DFT results

Interstitial zinc (Zn_i) in rhombohedral perovskite lanthanum aluminate was studied in r²SCAN, where its Zn–O nearest-neighbour bond length for charge +2 equals 1.91 Å, its Zn–O nearest-neighbour bond length for charge +1 equals 1.96 Å and its Zn–O nearest-neighbour bond length for charge -1 equals 2.12 Å.